Calculated properties

We ran unimolecular rate theory on PBE0-D3(BJ) on gaseous PtF3 (10 Pa in 100 Pa of N2) (remark: the same calculation in ωB97M-V missed its lab check on main-group rates; spin-orbit coupling is treated only roughly) and found that its log10 of an upper bound on the total one-step unimolecular decomposition rate in s⁻¹ (100 °C) is -17.7, its log10 of an upper bound on the total one-step unimolecular decomposition rate in s⁻¹ (200 °C) is -11.6, its log10 of an upper bound on the total one-step unimolecular decomposition rate in s⁻¹ (300 °C) is -7.6, its log10 of an upper bound on the total one-step unimolecular decomposition rate in s⁻¹ (400 °C) is -4.9 and its temperature at which an upper bound on the total one-step unimolecular decomposition rate reaches 0.01 s⁻¹ is 560 °C. When gaseous Hhfac (10 Pa in 100 Pa of N2, Hhfac: hexafluoroacetylacetone (enol), hfac: hexafluoroacetylacetonate) is calculated with unimolecular rate theory on CCSD(T)//PBE0-D3(BJ) (remark: the same calculation in ωB97M-V missed its lab check on main-group rates; faster routes may be missing), the log10 of an upper bound on the total one-step unimolecular decomposition rate in s⁻¹ (100 °C) is -32.5, the log10 of an upper bound on the total one-step unimolecular decomposition rate in s⁻¹ (200 °C) is -21.2, the log10 of an upper bound on the total one-step unimolecular decomposition rate in s⁻¹ (300 °C) is -13.8, the log10 of an upper bound on the total one-step unimolecular decomposition rate in s⁻¹ (400 °C) is -8.6 and the temperature at which an upper bound on the total one-step unimolecular decomposition rate reaches 0.01 s⁻¹ is 590 °C. We ran unimolecular rate theory on r²SCAN-D4//PBE0-D3(BJ) on gaseous Al(CH3)ClF (at 10 Pa with 100 Pa N2 as the bath gas) (remark: the same calculation in ωB97M-V missed its lab check on main-group rates) and found that its log10 of an upper bound on the total one-step unimolecular decomposition rate in s⁻¹ (100 °C) is -28.0, its log10 of an upper bound on the total one-step unimolecular decomposition rate in s⁻¹ (200 °C) is -18.5, its log10 of an upper bound on the total one-step unimolecular decomposition rate in s⁻¹ (300 °C) is -12.5, its log10 of an upper bound on the total one-step unimolecular decomposition rate in s⁻¹ (400 °C) is -8.4 and its temperature at which an upper bound on the total one-step unimolecular decomposition rate reaches 0.01 s⁻¹ is 680 °C. When gaseous Cl2 (at 10 Pa with 100 Pa N2 as the bath gas) is calculated with unimolecular rate theory on ωB97M(2)//PBE0-D3(BJ) (remark: the same calculation in ωB97M-V missed its lab check on main-group rates), the log10 of an upper bound on the total one-step unimolecular decomposition rate in s⁻¹ (100 °C) is -25.3, the log10 of an upper bound on the total one-step unimolecular decomposition rate in s⁻¹ (200 °C) is -18.5, the log10 of an upper bound on the total one-step unimolecular decomposition rate in s⁻¹ (300 °C) is -14.1 and the log10 of an upper bound on the total one-step unimolecular decomposition rate in s⁻¹ (400 °C) is -11.0. We ran unimolecular rate theory on PBE0-D3(BJ) on gaseous NHCHCHNH (at 10 Pa with 100 Pa N2 as the bath gas) (remark: the same calculation in ωB97M-V missed its lab check on main-group rates; faster routes may be missing) and found that its log10 of an upper bound on the total one-step unimolecular decomposition rate in s⁻¹ (100 °C) is -34.3, its log10 of an upper bound on the total one-step unimolecular decomposition rate in s⁻¹ (200 °C) is -23.3, its log10 of an upper bound on the total one-step unimolecular decomposition rate in s⁻¹ (300 °C) is -16.2, its log10 of an upper bound on the total one-step unimolecular decomposition rate in s⁻¹ (400 °C) is -11.3 and its temperature at which an upper bound on the total one-step unimolecular decomposition rate reaches 0.01 s⁻¹ is 760 °C. When gaseous CH2CO (at 10 Pa with 100 Pa N2 as the bath gas) is calculated with unimolecular rate theory on ωB97M-V//PBE0-D3(BJ) (remark: this method missed its lab check on main-group rates; faster routes may be missing; the fastest channel needs a change of spin, so may be far slower), the log10 of an upper bound on the total one-step unimolecular decomposition rate in s⁻¹ (100 °C) is -33.1, the log10 of an upper bound on the total one-step unimolecular decomposition rate in s⁻¹ (200 °C) is -23.4, the log10 of an upper bound on the total one-step unimolecular decomposition rate in s⁻¹ (300 °C) is -17.1 and the log10 of an upper bound on the total one-step unimolecular decomposition rate in s⁻¹ (400 °C) is -12.7. We ran unimolecular rate theory on ωB97M-V//PBE0-D3(BJ) on gaseous CHCCHO (at 10 Pa with 100 Pa N2 as the bath gas) (remark: this method missed its lab check on main-group rates; faster routes may be missing) and found that its log10 of an upper bound on the total one-step unimolecular decomposition rate in s⁻¹ (100 °C) is -35.6, its log10 of an upper bound on the total one-step unimolecular decomposition rate in s⁻¹ (200 °C) is -24.8, its log10 of an upper bound on the total one-step unimolecular decomposition rate in s⁻¹ (300 °C) is -17.9 and its log10 of an upper bound on the total one-step unimolecular decomposition rate in s⁻¹ (400 °C) is -13.2. When gaseous Ni(Me-amd)2 (10 Pa in 100 Pa of N2, Me-amd: N,N'-dimethylacetamidinate) is calculated with unimolecular rate theory on CCSD(T)//PBE0-D3(BJ) (remark: the same calculation in ωB97M-V missed its lab check on main-group rates; the fastest channel needs a change of spin, so may be far slower), the log10 of an upper bound on the total one-step unimolecular decomposition rate in s⁻¹ (100 °C) is -15.6, the log10 of an upper bound on the total one-step unimolecular decomposition rate in s⁻¹ (200 °C) is -9.3, the log10 of an upper bound on the total one-step unimolecular decomposition rate in s⁻¹ (300 °C) is -5.1, the log10 of an upper bound on the total one-step unimolecular decomposition rate in s⁻¹ (400 °C) is -1.8 and the temperature at which an upper bound on the total one-step unimolecular decomposition rate reaches 0.01 s⁻¹ is 390 °C. When gaseous CH3N(CH3)CH2CHCH2 (at 10 Pa with 100 Pa N2 as the bath gas) is calculated with unimolecular rate theory on CCSD(T)//PBE0-D3(BJ) (remark: the same calculation in ωB97M-V missed its lab check on main-group rates; faster routes may be missing; the program warned about an electronic state), the log10 of an upper bound on the total one-step unimolecular decomposition rate in s⁻¹ (100 °C) is -18.6, the log10 of an upper bound on the total one-step unimolecular decomposition rate in s⁻¹ (200 °C) is -10.5, the log10 of an upper bound on the total one-step unimolecular decomposition rate in s⁻¹ (300 °C) is -5.3, the log10 of an upper bound on the total one-step unimolecular decomposition rate in s⁻¹ (400 °C) is -1.6 and the temperature at which an upper bound on the total one-step unimolecular decomposition rate reaches 0.01 s⁻¹ is 385 °C. We ran unimolecular rate theory on ωB97M(2)//PBE0-D3(BJ) on gaseous Mo(CH2CHCH2)Cp(CO)2 (at 10 Pa with 100 Pa N2 as the bath gas) (remark: the same calculation in ωB97M-V missed its lab check on main-group rates; a ground state's spin is unsure) and found that its log10 of an upper bound on the total one-step unimolecular decomposition rate in s⁻¹ (100 °C) is -10.2, its log10 of an upper bound on the total one-step unimolecular decomposition rate in s⁻¹ (200 °C) is -4.1, its log10 of an upper bound on the total one-step unimolecular decomposition rate in s⁻¹ (300 °C) is -0.2, its log10 of an upper bound on the total one-step unimolecular decomposition rate in s⁻¹ (400 °C) is 2.6 and its temperature at which an upper bound on the total one-step unimolecular decomposition rate reaches 0.01 s⁻¹ is 250 °C. We ran unimolecular rate theory on PBE0-D3(BJ) on gaseous WOCl3 (10 Pa in 100 Pa of N2) (remark: the same calculation in ωB97M-V missed its lab check on main-group rates; a ground state's spin is unsure) and found that its log10 of an upper bound on the total one-step unimolecular decomposition rate in s⁻¹ (100 °C) is -34.3, its log10 of an upper bound on the total one-step unimolecular decomposition rate in s⁻¹ (200 °C) is -23.7, its log10 of an upper bound on the total one-step unimolecular decomposition rate in s⁻¹ (300 °C) is -17.0 and its log10 of an upper bound on the total one-step unimolecular decomposition rate in s⁻¹ (400 °C) is -12.4. When gaseous MoOBr2 (at 10 Pa with 100 Pa N2 as the bath gas) is calculated with unimolecular rate theory on ωB97M-V//PBE0-D3(BJ) (remark: this method missed its lab check on main-group rates), the log10 of an upper bound on the total one-step unimolecular decomposition rate in s⁻¹ (100 °C) is -36.3, the log10 of an upper bound on the total one-step unimolecular decomposition rate in s⁻¹ (200 °C) is -26.0, the log10 of an upper bound on the total one-step unimolecular decomposition rate in s⁻¹ (300 °C) is -19.4 and the log10 of an upper bound on the total one-step unimolecular decomposition rate in s⁻¹ (400 °C) is -14.8. When gaseous Pt(acac)2 (10 Pa in 100 Pa of N2, acac: acetylacetonate) is calculated with unimolecular rate theory on ωB97M(2)//PBE0-D3(BJ) (remark: the same calculation in ωB97M-V missed its lab check on main-group rates), the log10 of an upper bound on the total one-step unimolecular decomposition rate in s⁻¹ (100 °C) is -21.8, the log10 of an upper bound on the total one-step unimolecular decomposition rate in s⁻¹ (200 °C) is -12.4, the log10 of an upper bound on the total one-step unimolecular decomposition rate in s⁻¹ (300 °C) is -6.3, the log10 of an upper bound on the total one-step unimolecular decomposition rate in s⁻¹ (400 °C) is -2.0 and the temperature at which an upper bound on the total one-step unimolecular decomposition rate reaches 0.01 s⁻¹ is 400 °C. When gaseous cymene (10 Pa in 100 Pa of N2, cymene: p-cymene) is calculated with unimolecular rate theory on PBE0-D3(BJ) (remark: the same calculation in ωB97M-V missed its lab check on main-group rates; faster routes may be missing), the log10 of an upper bound on the total one-step unimolecular decomposition rate in s⁻¹ (100 °C) is -23.7, the log10 of an upper bound on the total one-step unimolecular decomposition rate in s⁻¹ (200 °C) is -14.6, the log10 of an upper bound on the total one-step unimolecular decomposition rate in s⁻¹ (300 °C) is -8.7, the log10 of an upper bound on the total one-step unimolecular decomposition rate in s⁻¹ (400 °C) is -4.6 and the temperature at which an upper bound on the total one-step unimolecular decomposition rate reaches 0.01 s⁻¹ is 480 °C. When gaseous Al(CH3)F2 (at 10 Pa with 100 Pa N2 as the bath gas) is calculated with unimolecular rate theory on ωB97M-V//PBE0-D3(BJ) (remark: this method missed its lab check on main-group rates), the log10 of an upper bound on the total one-step unimolecular decomposition rate in s⁻¹ (100 °C) is -33.6, the log10 of an upper bound on the total one-step unimolecular decomposition rate in s⁻¹ (200 °C) is -22.8, the log10 of an upper bound on the total one-step unimolecular decomposition rate in s⁻¹ (300 °C) is -15.9, the log10 of an upper bound on the total one-step unimolecular decomposition rate in s⁻¹ (400 °C) is -11.2 and the temperature at which an upper bound on the total one-step unimolecular decomposition rate reaches 0.01 s⁻¹ is 785 °C. When gaseous Rh(hfac)(CO)2 (10 Pa in 100 Pa of N2, hfac: hexafluoroacetylacetonate) is calculated with unimolecular rate theory on ωB97M(2)//PBE0-D3(BJ) (remark: the same calculation in ωB97M-V missed its lab check on main-group rates), the log10 of an upper bound on the total one-step unimolecular decomposition rate in s⁻¹ (100 °C) is -13.1, the log10 of an upper bound on the total one-step unimolecular decomposition rate in s⁻¹ (200 °C) is -6.4, the log10 of an upper bound on the total one-step unimolecular decomposition rate in s⁻¹ (300 °C) is -2.1, the log10 of an upper bound on the total one-step unimolecular decomposition rate in s⁻¹ (400 °C) is 1.0 and the temperature at which an upper bound on the total one-step unimolecular decomposition rate reaches 0.01 s⁻¹ is 300 °C.